DFT results

## Cs2AuH [R-3m]
WC results
Debye characteristic temperature from elastic data: 94.58 K

## Ta-Rh-Pt-Mn compound TaRhPtMn [I-4m2, No. 119]
MACE-MPA-0 (machine-learned potential) results
Debye characteristic temperature from elastic data: 334.5 K

## Mo-Ir compound MoIr5 [Cmmm, No. 65]
PBEsol results
Debye characteristic temperature from elastic data: 455.6 K

## Ga3AlAsSb3 [Pmm2]
SevenNet-0 (machine-learned potential) results
Debye characteristic temperature from elastic data: 209.8 K